(111) surface of silicon with one H atop every top-layer Si atom, etch step (*Si)Si(OH)3 + HF(g) → *SiH + SiF(OH)3(g) (HF breaking the last Si-Si back bond; once the site has reacted with 2 H2O), periodic surface cell, 1.15 nm² in area
functional: r2SCAN+rVV10
Si-F separation at the saddle point (bond formed in the reaction): 2.21 Å
Si-H separation at the saddle point (bond formed in the reaction): 1.83 Å
r(F-H) at the TS, bond broken: 1.23 Å
Si-Si distance at the transition state, a bond that the reaction breaks: 2.78 Å
lower limit of the imaginary vibrational frequency at the transition state: 1012 1/cm